Formula; Symmetry; Method; Result
HfTi₂Fe₉; R-3m; r²SCAN; "DOS at EF with SOC 0.39 per eV per atom; atomization energy per atom with SOC 4.87 eV per atom"
ZrRuSn; P-62m; r²SCAN; DOS at EF with SOC 0.34 per eV per atom
PaFeAsN; P4/nmm; r²SCAN; DOS at EF with SOC 0.21 per eV per atom
ScRhAgAu; Pmmm; r²SCAN; DOS at EF with SOC 0.13 per eV per atom
CsTlSb; P-1; r2SCAN+rVV10; DOS at EF with SOC 0.02 per eV per atom
LaRu₂Sn₂; I4/mmm; r²SCAN; DOS at EF with SOC 0.47 per eV per atom
Ti₃CTe₃; P2₁/m; r²SCAN; DOS at EF with SOC 0.37 per eV per atom
CaPdAuSi₂; I-4m2; r²SCAN; DOS at EF with SOC 0.39 per eV per atom
GdY₃Au₄; Pm; r²SCAN; DOS at EF with SOC 0.65 per eV per atom
LaNi3Pt2; Cmmm; r²SCAN; "DOS at EF with SOC 0.66 per eV per atom; atomization energy per atom with SOC 5.24 eV per atom"
Mn₁₅SnO₂₄; R-3; r2SCAN+U; DOS at EF with SOC 0.10 per eV per atom
Y8Ge3Te3Se; R-3m; r2SCAN+rVV10; DOS at EF with SOC 0.37 per eV per atom